Computed values

| formula | symmetry | method | principal EFG component Vzz at the Y site [×10²¹ V/m²] | asymmetry parameter η of the Y EFG tensor | principal EFG component Vzz at the Se site [×10²¹ V/m²] | asymmetry parameter η of the Se EFG tensor | principal EFG component Vzz at the S site [×10²¹ V/m²] | asymmetry parameter η of the S EFG tensor |
|---|---|---|---|---|---|---|---|---|
| SrYAgSeS2 | Cmcm | r²SCAN | 4.28 | 0.39 | -7.05 | 0.48 | 4.81 | 0.25 |